Simulation summary

Ti-Pt-Al compound TiPt2Al4 (space group No. 166), (11-20) plane strained biaxially by +1.5%, remaining dimensions unchanged by SevenNet-l3i5 (machine-learned potential) -> E(ε) − E(0) 6.866 meV atom⁻¹, half-trace of the in-plane stress tensor (compression negative) 4.442 GPa
ordered Cd0.4Hg0.6S (space group No. 160), ε_[1-100] = +2.4%, uniaxial by PBEsol -> E(ε) − E(0) 2.050 meV atom⁻¹, σ_uniaxial (tensile > 0) 1.175 GPa
Y-Mn-Co compound YMn2Co2 (space group No. 139), (110)-plane biaxial strain: -0.5% by MACE-MPA-0 (machine-learned potential) -> E(ε) − E(0) 0.415 meV atom⁻¹, half-trace of the in-plane stress tensor (compression negative) -0.851 GPa
Ti-W compound Ti2W5 (space group No. 69), (001)-plane biaxial strain: -2.25% by PET-OMat-S (machine-learned potential) -> E(ε) − E(0) 19.69 meV atom⁻¹, half-trace of the in-plane stress tensor (compression negative) -9.106 GPa
AgAlS2 (silver aluminum disulfide) (space group No. 156), +3% shear deformation between [1-100] and [0001] by r2SCAN -> E(ε) − E(0) 1.129 meV atom⁻¹, tangential stress 0.672 GPa
Hg2Cd3S4Te (space group No. 160), (10-10) plane strained biaxially by +2.25%, remaining dimensions unchanged by PBEsol -> E(ε) − E(0) 9.171 meV atom⁻¹, half-trace of the in-plane stress tensor (compression negative) 2.536 GPa
SnIBr2 (space group C2/m), -2% biaxial strain in the (001) plane by r2SCAN+D3(BJ) -> E(ε) − E(0) 2.327 meV atom⁻¹, half-trace of the in-plane stress tensor (compression negative) -0.433 GPa
In6PAs5 (space group No. 21), (100)-plane biaxial strain: +1% by GFN1-xTB (tight binding) -> E(ε) − E(0) 0.812 meV atom⁻¹, half-trace of the in-plane stress tensor (compression negative) 0.475 GPa
Ta-Ag compound TaAg8 (space group No. 139), (001)-plane biaxial strain: +1.6% by PET-OMat-S (machine-learned potential) -> E(ε) − E(0) 0.747 meV atom⁻¹, half-trace of the in-plane stress tensor (compression negative) 0.295 GPa
BeCuGaSe3 (beryllium copper gallium selenide) (space group No. 9), (001) plane strained biaxially by +1%, remaining dimensions unchanged by r2SCAN -> E(ε) − E(0) 2.152 meV atom⁻¹, half-trace of the in-plane stress tensor (compression negative) 1.730 GPa
HgIn4As4Se (space group R3m), +2.25% shear strain between [0001] and [1-100] by PBEsol -> E(ε) − E(0) 0.911 meV atom⁻¹, tangential stress 0.456 GPa
Zn-Cu compound Zn7Cu (space group No. 69), (010) plane strained biaxially by -4.5%, remaining dimensions unchanged by SevenNet-l3i5 (machine-learned potential) -> E(ε) − E(0) 36.80 meV atom⁻¹, half-trace of the in-plane stress tensor (compression negative) -10.09 GPa